Computed values

* rubidium manganese oxide (RbMnO2) [P2_1/m]: r2SCAN+rVV10 crystallographic density D_x 4.71 g/cm3, E_coh 4.46 eV atom⁻¹
* chromium molybdenum chloride (CrMoCl6) [R-3]: r2SCAN+U+rVV10 crystallographic density D_x 3.51 g/cm3
* sodium chloride (NaCl3) [Pa-3]: r2SCAN meta-GGA crystallographic density D_x 2.17 g/cm3, ΔE vs. competing phases 70 meV per atom, E_coh 2.28 eV atom⁻¹
* tavorite-type Fe(SO4)(OH) [C2/c]: DFT (PBEsol) crystallographic density D_x 3.32 g/cm3
* S2O3F4 [R3]: r2SCAN+D4 crystallographic density D_x 2.30 g/cm3, ΔE vs. competing phases 106 meV per atom
* V2Se2S [C2/m]: r2SCAN meta-GGA crystallographic density D_x 5.17 g/cm3, ΔE vs. competing phases 56 meV per atom, E_coh 4.51 eV atom⁻¹, electronic density of states at the Fermi level N(E_F) 0.56 per eV per atom
* thallium lutetium sulfide (TlLu5S8) [C2/m]: r2SCAN meta-GGA crystallographic density D_x 6.33 g/cm3, ΔE vs. competing phases 31 meV per atom, E_coh 5.49 eV atom⁻¹
* TmPd2In [Fm-3m]: DFT (PBE) crystallographic density D_x 10.76 g/cm3, electronic density of states at the Fermi level N(E_F) 0.48 per eV per atom